Computed values

| formula | case | method | remark | result |
|---|---|---|---|---|
| a-SiO₂ (1.4 free OH nm⁻²) | etch step (*O)3Si(OH) + HF(g) → (*O)2SiF(OH) + *OH (HF breaking the Si-O back bond), at the Si that starts bonded to O at 1.62, O at 1.63, O at 1.65 and O at 1.66 Å, whose 1.66 Å bond breaks, 1.45 nm² cell | HSE06-D3(BJ)//r2SCAN+rVV10 | not checked against measurements; one patch of a glass that a learned potential made; one site of one small amorphous model; the surface is metastable, as it has a lower form | E_ads of the reactant (negative if bound) -0.37 eV; reaction energy from separated reactants to product -1.94 eV; reaction energy from separated reactants to product at the most favorable site found -2.04 eV |
| Si(100)-2×1 with the dangling bond of every dimer atom saturated by one F | etch step (*Si)2(*SiF)SiF + HF(g) → (*Si)(*SiF)SiF2 + *SiH (HF breaking the Si-Si back bond; biaxially strained by -2%), 1.14 nm² cell | HSE06-D3(BJ)//r2SCAN+rVV10 | not checked against measurements | E_ads of the reactant (negative if bound) -0.31 eV; reaction energy from separated reactants to product -0.49 eV |
| Si₀.₅Ge₀.₅(100)-2×1 capped with one F per dimer atom | etch step (*Ge)2SiF2 + HF(g) → (*Ge)SiF3 + *GeH (HF breaking the Si-Ge back bond; once the site has reacted with 1 F2), at a site where one Si atom starts bonded to F at 1.58, F at 1.59, Ge at 2.37, Ge at 2.37 Å, 1.22 nm² cell | rev-vdW-DF2//r2SCAN+rVV10 | not checked against measurements; one random arrangement of the alloy | reactant adsorption energy before reaction (negative means binding) -0.45 eV; reaction energy from the separated reactants to the product -0.90 eV |
| otherwise H-terminated Ge(110) | reaction SnH4(g) → SnH3* + H* (dissociative adsorption) at two bonded surface atoms (bare Ge and bare Ge), 1.36 nm² cell | HSE06-D3(BJ)//r2SCAN+rVV10 with a ωB97M-V cluster correction | not checked against measurements | reactant adsorption energy (negative if bound) -0.53 eV; reaction energy relative to the separated reactants -2.12 eV |
| amorphous Si3N4 with 4.3 F and 4.3 NH per nm² | etch step (*N)SiF3 + H(g) → *NH + SiF3(g) (H• breaking the last Si-N back bond, from the N side; once the site has reacted with 2 HF), at a site with one Si that starts bonded to F at 1.57, F at 1.58, F at 1.58 and N at 1.67 Å, whose 1.67 Å bond breaks, 1.16 nm² cell | r2SCAN+rVV10 | not checked against measurements; one patch of a glass that a learned potential made; one site of one small amorphous model; the surface is metastable, as it has a lower form | E_ads of the reactant (negative if bound) -0.10 eV |
| H-precovered 4H-SiC(000-1) surface with bilayer steps, bare only where the reaction needs open sites | reaction SiH4(g) → SiH3* + H* (dissociative adsorption; SiH3 goes to the Si atom and H to the C atom) at an atom of a step's edge and the lower terrace's nearest (bare Si and bare C), 2.62 nm² cell | r2SCAN+rVV10 | not checked against measurements | reactant adsorption energy (negative if bound) -0.24 eV; reaction energy relative to the separated reactants -3.38 eV |